First-principles data

When the Zr_Si–Vac_O center in quartz (SiO2) (space group P3_221) (charge -1, spin 1/2, about C1 symmetry, nucleus: O with 2 Si at 1.61 to 1.62 Å, 3.55 Å from the atom with the most spin) is calculated with r2SCAN on HSE06 geometries (remark: in a test radical the isotropic part was over 25% off the all-electron value), the ¹⁷O isotropic hyperfine coupling constant is -13.8 MHz and the axial component of the ¹⁷O hyperfine tensor, (A∥ − A_iso)/2 is -0.96 MHz. We ran HSE on Co on Hf's site in monoclinic HfO2 (space group P21/c) (charge 0, spin 5/2, about C1 symmetry, nucleus: O with 1 Co at 2.13 Å and 2 Hf at 2.22 to 2.25 Å, 2.13 Å from the atom with the most spin) (remark: a lower, rearranged state exists) and found that its ¹⁷O isotropic hyperfine coupling constant is -18.3 MHz, its axial component of the ¹⁷O hyperfine tensor, (A∥ − A_iso)/2 is -24.0 MHz, its oxygen-17 quadrupole coupling constant (QCC) is -14.1 MHz, its asymmetry parameter of the electric-field-gradient (EFG) tensor is 0.23, its net spin within the atom's Voronoi cell is 0.917 electrons and its s contribution to the site's PAW-sphere spin magnetisation is 0.017 electrons.